First-principles data

[PBEsol] LiC in Immm, No. 71, under biaxial strain of +4.5% in the (001) plane, other dimensions fixed: lowest optical phonon at the zone centre (negative if imaginary) = 273.2 cm⁻¹
[PBE] LaPdNiGe2 in P4/nmm, No. 129: net magnetic moment = 0.0 μB per atom
[LDA+U] wurtzite ZnS in P63mc, +0.75% uniaxial strain along [0001]: calculated band gap = 2.4 eV [measured: unstrained ZnS (2H, P63mc): band gap 3.91 eV (2 K, gap at Gamma)]
[PBE] ZrTiN2 in P-6m2: resistivity times mean free path, ρλ (in the basal plane) = 23.27 10⁻¹⁶ Ω m², resistivity times mean free path, ρλ (along c) = 8.135 10⁻¹⁶ Ω m²
[PBE+D3(BJ)] AuGaCl4 in C2/m, No. 12, at 2 GPa: density = 5.099 g/cm³, change in volume = -5.407 %
[SevenNet-0+D3(BJ) (machine-learned potential)] YScAlN3 in P3m1: bulk modulus = 219 GPa
[GFN1-xTB (tight binding)] Ga4AlP5 in Cm: shear modulus (Hill average) = 39.06 GPa, Young's modulus (Hill average) = 98.59 GPa, Poisson's ratio (Hill average) = 0.262, Vickers hardness (empirical estimate) = 5.898 GPa, longitudinal speed of sound in a polycrystal = 5.936 km/s, transverse speed of sound in a polycrystal = 3.371 km/s
[r2SCAN] VNbO4 in Cmmm, No. 65, ferromagnetic configuration (remark: doubtful: it includes the strain energy of another functional's geometry): formation energy = -2.8 eV per atom